We ran PBE+D3(BJ) on AlGaIn2P4 in P1 (P1 configuration, 50% heteroatomic pairs) and found that its ΔE relative to the Cm ordered structure (46% unlike pairs) is -9.186 meV atom⁻¹.